| Crystal | Symmetry | Case | Method | Remark | Result | experimental value |
|---|---|---|---|---|---|---|
| ordered In0.5Ga0.5P | P3m1 | - | r2SCAN | - | ΔE_f -0.4 eV per atom | - |
| 3R-GaSe | - | +0.5% axial strain in the [11-20] direction | rev-vdW-DF2 | - | conduction-band effective mass 0.09 m_e | unstrained GaSe (phase not stated): electron mass 0.5 m_e (in the basal plane, indirect-gap conduction band minimum) |
| Pd7Al | Fm-3m | - | HSE06 | - | mean atomic volume 15 Å³ per atom | - |
| SrHgF4 | Cmcm | - | HSE06 | - | calculated energy gap 3.4 eV | - |
| Au4Ag2Cd3 | C2/m | -1.6% biaxial strain in the (010) plane | HSE06 | doubtful: the k-mesh, or the interpolation on it, may be too coarse | strain energy 5.197 meV/atom; average in-plane stress (σ_xx + σ_yy)/2 (tensile > 0) -3.056 GPa | - |
| Ga3Al4P6As | R3m | - | GFN1-xTB (tight binding) | - | mean atomic volume 22 Å³ per atom | - |
| C9H9ClO3 | P21 | at 0.5 GPa | MS0 | doubtful | conduction-band effective mass 6.27 m_e | - |
| KHg2F5 | Immm | - | PBEsol | - | ΔE_f -1.7 eV per atom | - |